First-principles data

[r2SCAN + transition-state theory] F_O defect in melt-quenched amorphous InGaZnO4 (quench rate: 3 K/ps), averaged across sites (remark: a learned potential made the glass; not checked against measurements; a lower hop is often missed; one hop doesn't show how mobile it is): log10 of the lowest-barrier hop's rate per second (charge +1, F moves to another place, at 100 °C) = -8.3, log10 of the lowest-barrier hop's rate per second (charge +1, F moves to another place, at 250 °C) = -2.1, log10 of the lowest-barrier hop's rate per second (charge +1, F moves to another place, at 400 °C) = 1.4